Calculated properties

ωB97M-V/SMD//B3LYP-D4 predicts that the aqueous cleavage of the Ga-Sb bond of GaCl2(H2O)-SbH2 (a cluster model of GaSb) by acid hydrolysis with H3O⁺ (3 further explicit waters, etchant at 1 mol/L, hydrolysis) (remark: this method missed its lab check; includes the metal's uptake of water; the metal may hold too few waters) has a free-energy change at 25 °C from the separated reactants to the intermediate with the bond unbroken and no new group besides water on the metal of 45.0 kJ/mol.